formula & space group & system & method & remark & result & experiment \\
\hline
AlGaP2 & Cm, No. 8 & - & PBEsol & - & ΔHf -0.49 eV atom⁻¹ & - \\
A-type Gd2O3 & - & (0001) surface plane, 17.9-Å-thick slab & WC & doubtful: it includes the strain energy of another functional's geometry & E_surf 0.92 J/m2 & - \\
Ti2Cu & I4/mmm, No. 139 & (100) surface plane, 7.2-Å-thick slab & r2SCAN & - & near-Fermi-level density of states (DOS, window half-width ≈ 0.2 eV) 0.981 states/eV per atom & - \\
CdZn2Te3 & P3m1, No. 156 & (11-20) surface plane, 6.7-Å-thick slab & PBE & - & theoretical minimum vertical band gap 1.627 eV & - \\
Y2Si2O7 & - & (110) surface slab, thickness t ≈ 11 Å & PBE & - & electron affinity χ 2.10 eV & - \\
ZnCdO2 & P4/mmm & - & PBEsol & doubtful & near-Fermi-level density of states (DOS, window half-width ≈ 0.4 eV) 0.046 states/eV per atom & - \\
SnSi3 & Fmm2, No. 42 & (010) surface plane, hydrogen-terminated film, 9.7 Å thick & GLLB-SC & - & theoretical electronic band gap 1.33 eV & - \\
B1 PbS & - & - & HSE06 & - & theoretical electronic band gap 0.70 eV & band gap 0.4 eV (298 K) \\
Ag2CuAl2 & - & (001) surface slab, film thickness ca. 9 Å, Miller indices {110} referred to the underlying tetragonal lattice & PBEsol & - & near-Fermi-level density of states (DOS, window half-width ≈ 0.2 eV) 0.313 states/eV per atom & - \\
fcc Ru & - & neutral point defect V_Ru, 27-atom supercell & PBE & - & average outward displacement of the defect's nearest neighbors 0.031 Å; maximum host-atom displacement Δr_max 0.031 Å & - \\
BiSb3Te3Se3 & - & 2D slab & HSE06 & - & valence band maximum below the vacuum level 5.26 eV & - \\
Mg5ZnO6 & Cmmm & Au substituting for Mg (site 3 of 3), 1 in 20 & PBEsol & - & energy of substitution 7.83 eV & - \\
MgZnO2 & - & (11-20) film, about 8 Å thick ({110} on the underlying cubic axes), with Cu for the outermost Zn & PBEsol & - & avg. NN distance rNN 1.907 Å; thickness between the outermost atoms 6.384 Å; distance from a substituent to the closest unsubstituted atom of the slab 1.828 Å & - \\
SnSiO4 & Pnc2, No. 30 & - & PBE & doubtful: it includes the strain energy of another functional's geometry & ΔHf -2.01 eV atom⁻¹ & - \\
MgSiN2 & R-3m & (11-20) surface, 4.2 Å film & PBE & doubtful: it includes the strain energy of another functional's geometry & E_surf 2.56 J/m2 & - \\
Ga2AlAs2Sb & Cm & (010) surface, 4.2 Å film & SevenNet-0 (machine-learned potential) & - & E_surf 0.38 J/m2 & - \\
Co2HfSi2 & I4/mmm & neutral H interstitial, 25-atom cell & PBEsol & - & maximum host-atom displacement Δr_max 0.074 Å & - \\
zinc-blende AlP & F-43m, No. 216 & (110) surface plane, 7.7-Å-thick slab & HSE06 & - & theoretical minimum vertical band gap 2.536 eV & bulk AlP (zincblende, F-43m): smallest direct gap 3.62 eV (300 K, excitonic gap, photoluminescence) \\
HfTaSe2Te2 & Pm, No. 6 & - & PBE & doubtful: it includes the strain energy of another functional's geometry & ΔHf -0.77 eV atom⁻¹ & - \\
BaAu5 & P6/mmm & - & PBEsol & doubtful: the k-mesh, or the interpolation on it, may be too coarse & unit-cell edge length a 5.697 Å; c-axis length 4.563 Å; mass density 14.53 g/cm³; avg. NN distance rNN 2.892 Å; avg. distance from Ba to its 18 NNs 3.529 Å & a = 5.69, c = 4.54 Å (CaZn5 type) \\
TaNb & Pm-3m, No. 221 & - & PBE & - & mass density 12.50 g/cm³; avg. NN distance rNN 2.869 Å; avg. distance from Nb to its 8 NNs 2.869 Å; avg. distance from Ta to its 8 NNs 2.869 Å & - \\
Y2Ga2AlN5 & Cm, No. 8 & - & PET-OMAD-S (machine-learned potential) & - & highest Γ-point phonon frequency of the simulation cell 700.6 cm^-1 & - \\
Li3Al2 & - & (10-11) surface slab, t_film ≈ 11 Å, surface ∥ parent {411}_cubic & PBEsol & - & work function 3.27 eV & - \\
Bi6Sb2AsPO8Cl2 & P1, No. 1 & - & PBE+D3(BJ) & - & theoretical electronic band gap 1.01 eV & - \\